First-principles data

When a manganese-for-hafnium substitution ($\mathrm{Mn_{Hf}}$) in monoclinic hafnium dioxide (charge +1, spin 2, about C1 symmetry, nucleus: Mn with 6 O at 1.84 to 2.07 Å, part of the defect and with the most spin) is calculated with DFT-HSE06 (remark: transition-metal guests' couplings missed their lab check; the ground state is unsure; the orbital term is left out, and may be large), the smallest-magnitude principal value of the ⁵⁵Mn hyperfine tensor is -90.0 MHz, the manganese-55 hyperfine tensor eigenvalue with the second-largest absolute value is -97.5 MHz, the ⁵⁵Mn principal hyperfine coupling constant (largest in magnitude) is -99.6 MHz and the core-polarization (CP) term of the ⁵⁵Mn isotropic HFCC is -196 MHz.

When a manganese-for-gallium substitution ($\mathrm{Mn_{Ga}}$) in InGaZnO$_{4}$ (indium gallium zinc oxide) (P2/m, monoclinic) (Ga and Zn ordered in rows, charge +1, spin 3/2, about Cs symmetry, nucleus: Mn with 5 O at 1.78 to 2.02 Å, part of the defect and with the most spin) is calculated with DFT-HSE06 (remark: transition-metal guests' couplings missed their lab check; the orbital term is left out, and may be large), the smallest-magnitude principal value of the ⁵⁵Mn hyperfine tensor is -107 MHz, the manganese-55 hyperfine tensor eigenvalue with the second-largest absolute value is -108 MHz, the ⁵⁵Mn principal hyperfine coupling constant (largest in magnitude) is -137 MHz and the core-polarization (CP) term of the ⁵⁵Mn isotropic HFCC is -246 MHz.

We ran DFT-HSE06 on a defect pair of a substitutional boron atom and an interstitial manganese atom ($\mathrm{B_{Si}}$–$\mathrm{Mn_{i}}$) in Si (elemental silicon) (charge +1, spin 5/2, about C3v symmetry, nucleus: Mn with 1 B at 2.21 Å and 9 Si at 2.48 to 2.82 Å, part of the defect and with the most spin) (remark: transition-metal guests' couplings missed their lab check; the orbital term is left out, and may be large) and found that its smallest-magnitude principal value of the ⁵⁵Mn hyperfine tensor is -90.2 MHz, its manganese-55 hyperfine tensor eigenvalue with the second-largest absolute value is -90.2 MHz, its ⁵⁵Mn principal hyperfine coupling constant (largest in magnitude) is -91.6 MHz and its core-polarization (CP) term of the ⁵⁵Mn isotropic HFCC is -203 MHz.

When a manganese-for-silicon substitution ($\mathrm{Mn_{Si}}$) in 4H-carborundum (P6$_{3}$mc, hexagonal) (4H polytype, charge -2, spin 5/2, on the hexagonal site of Si, about C3v symmetry, nucleus: Mn with 4 C at 2.06 to 2.07 Å, part of the defect and with the most spin) is calculated with DFT-HSE06 (remark: transition-metal guests' couplings missed their lab check; the orbital term is left out, and may be large), the smallest-magnitude principal value of the ⁵⁵Mn hyperfine tensor is -76.0 MHz, the manganese-55 hyperfine tensor eigenvalue with the second-largest absolute value is -76.0 MHz, the ⁵⁵Mn principal hyperfine coupling constant (largest in magnitude) is -77.1 MHz and the core-polarization (CP) term of the ⁵⁵Mn isotropic HFCC is -208 MHz.